DFT results

r2SCAN run on rhombohedral Cr3S4 (R-3, no. 148) finished: ΔEf = -0.61 eV/atom; vs experimental value: Cr3S4 (brezinaite, C2/m): formation enthalpy -599.2 kJ/mol (298.15 K)
B3PW91 run on trigonal Cu2O4ScY (P-3m1, no. 164), (0001) plane strained biaxially by -3.6% finished: calculated smallest direct gap = 4.166 eV